First-principles data

| crystal | symmetry | case | theory | result |
|---|---|---|---|---|
| BiCs₄H | #36 | - | r2SCAN+rVV10 | ΔEf -0.4 eV atom⁻¹ |
| NaH₂BCO₅ | #4 | - | r2SCAN+rVV10 | ΔEf -1.8 eV atom⁻¹ |
| Cs5AgBi2 | P63/mmc | no spin | DFT (PBE) | ΔEf -0.3 eV atom⁻¹ |
| As₃Mn₃Pd₂Rh | #38 | - | DFT (r2SCAN) | magnetic moment per atom 1.3 μ_B/atom |
| GaNbO₄ | #113 | - | DD-RSH-CAM with spin-orbit coupling | calculated bandgap 4.3 eV |
| SrRhH8 | I4mm | - | DFT (r2SCAN) | magnetic moment per atom 0.0 μ_B/atom |
| AlSiYb | #187 | - | DFT (r2SCAN) | rigidity modulus 51.9 GPa; modulus of elasticity in tension 124 GPa |
| FOSc | #29 | - | HSE06+D3 | magnetic moment per atom 0.0 μ_B/atom |
| Na₅Ni₃O₈ | #12 | - | DFT (r2SCAN) | ρ_calc 4.39 g/cc; decomposition energy ΔEd (compound minus competing phases) 36 meV atom⁻¹; cohesive energy per atom 3.98 eV atom⁻¹ |
| Ag₃Ca₂Pb | #191 | - | DFT (r2SCAN) | incompressibility 47 GPa |
| Ca₂F₆Mg | #71 | - | hybrid DFT (HSE06) | calculated smallest valence-to-conduction band separation at the same k-point 9.18 eV |
| β-MgMoO₄ | - | - | DFT (r2SCAN) | magnetic moment per atom 0.0 μ_B/atom |